Crystal & Space group & System & Method & Remark & Result \\
\hline
Y2Fe2Ga & Immm & - & DFT-HSE06 & - & net spin moment 0.96 μ_B/atom \\
KMgCuSe2 & P2/c & at 4 GPa & DFT-r2SCAN & - & longest Mg–neighbour distance in the first coordination sphere 2.557 angstrom; volume change -13.38 % \\
WPb$_2$CaO$_6$ & C2/m & - & DFT-HSE06 & - & V/N 14.2 Å3/atom \\
RuLa$_2$Te & R-3m & - & DFT-r2SCAN & without LO-TO splitting & highest phonon wavenumber at q = 0 (without LO–TO splitting) 145 cm-1 \\
Cu$_3$YLa$_2$O$_6$ & C2/m & - & r2SCAN+D3(BJ)-ATM & doubtful: it includes the strain energy of another functional's geometry & excess enthalpy over a mechanical mixture of R-3m LaCuO$_2$ and R-3m YCuO$_2$ 8.212 meV atom⁻¹ \\
Ag2CdPbTe4 & I-42m & - & DFT (LDA) & - & K$_0$ 47 GPa \\
InLiAs & P-3m1 & - & DFT-r2SCAN & - & mass per unit volume 4.771 g/cm3; mean nearest-neighbour distance 2.657 angstrom; lattice parameter a 4.208 angstrom; c-axis lattice parameter 8.927 angstrom; avg. NN distance at the As site (7 neighbors) 2.674 angstrom \\
IrCoNb$_2$ & P4/mmm & - & rVV10 & - & density of electronic states g(E) within roughly 0.4 eV on either side of the Fermi level 1.060 states/eV per atom; excess enthalpy over a mechanical mixture of P4/mmm NbIr and P4/mmm NbCo 8.708 meV atom⁻¹ \\
NiY$_2$Mg & Cmmm & - & r2SCAN+rVV10 & - & density of electronic states g(E) within roughly 0.4 eV on either side of the Fermi level 0.706 states/eV per atom \\
GdTeSe$_2$O & P4/nmm & - & PBEsol+SOC & - & net spin moment 1.39 μ_B/atom \\
Ca2Al3GaTe8 & Pm & - & DFT-PBEsol & without LO-TO splitting & highest phonon wavenumber at q = 0 (without LO–TO splitting) 348 cm-1 \\
Ga$_3$La$_2$Ca & P4/mmm & - & DFT-HSE06 & - & computed bandgap 0.00 eV \\
RhRbS$_2$ & R3m & - & DFT-PBEsol & - & ΔH$_f$ -0.81 eV atom⁻¹ \\
Cd$_2$MgS$_3$ & I-4m2 & - & DFT-r2SCAN & - & stiffness matrix element C33 72.37 GPa; stiffness matrix element C44 27.56 GPa; ν (Hill average) 0.363; aggregate compressional wave velocity V$_P$ 4.671 km/s; polycrystalline transverse sound velocity 2.165 km/s; θ$_D$ from the mean sound velocity 250.1 K \\
Hf2ZrGa3Al6 & Fmmm & -0.8% biaxial strain in the (001) plane & r2SCAN+SOC & - & V/N 16.9 Å3/atom \\
W$_2$YLaN$_6$ & Amm2 & - & DFT-r2SCAN & - & mass per unit volume 7.794 g/cm3; mean nearest-neighbour distance 1.969 angstrom; lattice parameter a 6.174 angstrom; cell parameter along the b axis 3.482 angstrom; c-axis lattice parameter 13.47 angstrom; average distance from Y to its 7 nearest neighbors 2.465 angstrom \\